Computed values

compound, system, theory, remark, result
cubic BAs, "point defect O(As), charge -1, 2 unpaired electrons, O relaxed off the site", hybrid DFT (HSE06), "from a small supercell, whose images affect the defect strongly", interatomic distance from O to each of its 2 nearest B among the neighbours of O and of its original site 1.42 angstrom; k_stretch(O–B) for the 2 nearest B neighbouring O or its starting site 17.0 eV/Å²; O–B distance (3rd to 4th nearest B among the neighbors of O and of its initial site) 2.80 angstrom; stretching constant k(O–B) for the 3rd–4th nearest B among atoms neighboring O or its starting site 0.7 eV/Å²
c-BP, "point defect Oᵢ, neutral", hybrid DFT (HSE06), "from a small supercell, whose images affect the defect strongly", minimum oxygen–boron separation r_min 1.39 angstrom; spring constant for stretching between oxygen and the closest boron atom 28.6 eV/Å²; minimum oxygen–phosphorus separation r_min 1.53 angstrom; spring constant for stretching between oxygen and the closest phosphorus atom 39.4 eV/Å²; separation of oxygen from its 2nd nearest neighbouring boron atom 2.37 angstrom; radial O–B force constant k_r (2nd closest neighbouring B atom) 4.2 eV/Å²